Calculated properties

BBi$_2$O$_5$ [#36]
functional: r2SCAN
average interband ε₂ between 800 and 2500 nm: 4.9

BiF$_6$HgK [#163]
functional: r2SCAN
cell volume per atom: 19 Å³/atom

Ag2(PF6)F2 [P-3m1]
functional: r2SCAN
electric field gradient V$_{zz}$ at Ag: 0.75 ×10²¹ V/m²
Ag quadrupolar asymmetry parameter η$_Q$: 0.03
electric field gradient V$_{zz}$ at P: 0.22 ×10²¹ V/m²
P quadrupolar asymmetry parameter η$_Q$: 0.02

CuNi$_4$Rh$_4$ [#139]
functional: r2SCAN
absorption cross section per unit volume of a small sphere in water from 400 to 700 nm: 11 μm²/μm³
absorption cross section per unit volume of a small sphere in water from 700 to 1350 nm: 2.5 μm²/μm³

Cd2P2Se6 [C2/m]
functional: r2SCAN+rVV10
valence-band density-of-states effective mass: 1.6 m₀
valence band effective density of states N$_v$ at room temperature: 5e+19 cm^-3
VB1–VB2 splitting: 0.27 eV

MnPtTe$_4$ [#12]
functional: r2SCAN+rVV10
bulk elastic modulus: 46 GPa

C13H21BrMgO [P-1]
functional: r2SCAN+rVV10
formation enthalpy: -0.2 eV per atom

InP$_2$Pt$_7$ [#139]
functional: r2SCAN
Bader partial charge averaged over Pt sites: -0.26 e
Bader partial charge averaged over In sites: 1.15 e
Bader partial charge averaged over P sites: 0.34 e

AgCu$_7$ [#12]
functional: r2SCAN
ω$_p$: 8.46 eV
rms band velocity at the Fermi level: 10.9 ×10⁵ m/s
λ × ρ$_0$: 7.68 ×10⁻¹⁶ Ω m²
minimum unscreened plasma frequency: 8.15 eV
largest principal plasma frequency: 8.72 eV
best-axis ρλ: 7.25 ×10⁻¹⁶ Ω m²

C$_{19}$H$_{12}$Cl$_2$N$_2$O$_4$ [#2]
functional: r2SCAN+rVV10
calculated direct band gap: 1.91 eV

Cu$_2$GaOsSc$_4$ [#166]
functional: r2SCAN
free-carrier plasma energy without interband screening: 3.94 eV
minimum unscreened ħω_p over polarizations: 3.52 eV
lowest plasmon excitation energy: 13.57 eV
α$_s$ (opaque sample): 46 %
luminous transmittance of a 10 nm thick film: 31 %
hyperbolic bandwidth: 0.00 eV

CsRuSe$_2$ [#15]
functional: r2SCAN+rVV10
splitting between the top valence band and the next same-spin band: 0.14 eV